Computed values

| Crystal | Symmetry | Case | Method | Remark | Result |
|---|---|---|---|---|---|
| RhPd | - | (0001) film, about 9 Å thick ({0001} on the underlying hexagonal axes), with Ni for the outermost Pd | DFT (PBEsol) | - | magnetic moment 0.45 Bohr magnetons per atom |
| NbPdSi (niobium palladium silicide) | No. 62 | (110) surface, 8.1 Å thin film | r2SCAN+rVV10 | - | density of states N(E) averaged over approximately E<sub>F</sub> ± 0.2 eV 0.625 states/eV per atom |
| intermetallic NbNi<sub>2</sub>Al | No. 123 | (110) surface, 9.8 Å thin film | hybrid DFT (HSE06) | doubtful: it includes the strain energy of another functional's geometry | surface energy γ 2.11 J/m2 |
| intermetallic NbCo<sub>2</sub> | No. 227 | In atom occupying a Nb lattice site (In<sub>Nb</sub>), 1 in every 8 substituted | DFT (PBEsol) | doubtful | net spin magnetic moment per cell 3.368 μB |